{"formula": "SnCu₄Zr", "sg": "F4̄3m, no. 216", "xc": "r2SCAN", "remark": "without LO-TO splitting", "maximum zone-center phonon frequency (no LO-TO splitting) [cm^-1]": 288}